Computed values

orthorhombic Cu2HgSiO4 in Pmn21 | SevenNet-l3i5 (machine-learned potential) (remark: without LO-TO splitting) | top optical phonon 886 cm⁻¹
tetragonal Na2MgGeS4 in I-42m | LDA | mean electron mass 0.53 electron masses
SrGeS2 in P4/mmm | GAM | hole mass (harmonic mean over directions) 0.184 m_e | shear modulus (Hill average) 31.08 GPa | Young's modulus (Hill average) 77.08 GPa | elastic constant C11 92.54 GPa | elastic constant C12 33.77 GPa
rhombohedral Ca2Ni6SnC in R-3m, -1.2% biaxial strain in the (0001) plane | r2SCAN | energy relative to the unstrained cell 2.310 meV/atom | mean in-plane stress, positive in tension -2.136 GPa
Ag3TlHfS4 in P-43m | BLYP | mean electron mass 0.49 electron masses
orthorhombic Ba3C in Cmme | HSE06 | energy of formation 0.6 eV per atom
hexagonal Zr4HfSiN2 in P-6m2 | r2SCAN | elastic constant C33 290.7 GPa | elastic constant C44 68.37 GPa | Poisson's ratio (Hill average) 0.296 | longitudinal speed of sound in a polycrystal 5.800 km/s | transverse speed of sound in a polycrystal 3.119 km/s | elastic Debye temperature 405.9 K
BiOI, isolated sheet, +2.25% biaxial strain in its plane | LDA | calculated band gap 1.4 eV